Simulation summary

* Te3SeO8 (Pm): rev-vdW-DF2 (remark: doubtful: the cell and its end members may not have kept one structure) energy of mixing from SeO2 and TeO2 in the Pmc21 structure 1.860 meV/atom
* TeSeO₄ (Pmc2₁): r2SCAN+D3(BJ) (remark: doubtful: the cell and its end members may not have kept one structure) energy of mixing from SeO2 and TeO2 in the Pmc21 structure -4.125 meV/atom